Calculated properties

r2SCAN fit to orders, Monte Carlo run on CsFeGeO4 [I-4], transition: Néel finished: Néel temperature from energy mapping = 39 K
r2SCAN fit to orders, Monte Carlo run on CaVHO2 [I4/mcm], transition: Néel finished: Néel temperature from energy mapping = 499 K
r2SCAN+U fit to orders, Monte Carlo run on orthorhombic perovskite sodium manganese trifluoride, transition: Néel finished: Néel temperature from energy mapping = 62 K; vs experiment: Néel temperature = 66.3 K (heat capacity)
r2SCAN+U fit to orders, Monte Carlo run on FeClF2 [P42/mnm], transition: Néel finished: Néel temperature from energy mapping = 192 K
r2SCAN+U fit to orders, Monte Carlo run on NiTcO3 [R-3] finished: Néel temperature from energy mapping = 547 K
r2SCAN+rVV10 fit to orders, Monte Carlo run on FeGa4N5 [C2], transition: Néel finished: Néel temperature from energy mapping = 597 K
r2SCAN+U+rVV10 fit to orders, Monte Carlo run on AgFe2Cl7 [C2/c], transition: Néel finished: Néel temperature from energy mapping = 218 K